Computed values

We ran RPBE//r2SCAN+rVV10 on the reaction Br(g) → Br(surface) on copper (110) surface, bare before adsorption, with 1.4 × 10¹⁴ Br atoms/cm² adsorbed (0.72 nm² cell) (remark: r2SCAN+rVV10 missed its lab check) and found that its coverage-averaged reaction energy, 0 → this coverage is -2.74 eV. When the reaction HF(g) → HF(surface, split or whole) on rearranged form of bare monoclinic HfO2(001), after adsorbing 11.4 HF per nm² (1.05 nm² cell) is calculated with rev-vdW-DF2//r2SCAN+rVV10 (remark: not checked against measurements; a rebuilt layer, which a real surface needn't reach), the coverage-averaged reaction energy, 0 → this coverage is -1.58 eV and the avg. reaction energy, initial coverage 8.5 nm⁻², final coverage as stated is -1.11 eV. We ran HSE06//r2SCAN+rVV10 on the reaction H(g) → H(surface) on Si(111), with one H on each top Si atom, after adsorbing 10.4 H per nm² (1.15 nm² cell) (remark: r2SCAN+rVV10 missed its lab check on metals; a rebuilt layer, which a real surface needn't reach) and found that its coverage-averaged reaction energy, 0 → this coverage is -2.19 eV. We ran RPBE//r2SCAN+rVV10 on the reaction HF(g) → F(surface) + 1/2 H2(g) on aluminum (111) surface, bare before adsorption, with 14.5 × 10¹⁴ F atoms/cm² adsorbed (0.83 nm² cell) (remark: r2SCAN+rVV10 missed its lab check; a rebuilt layer, which a real surface needn't reach) and found that its coverage-averaged reaction energy, 0 → this coverage is -1.45 eV.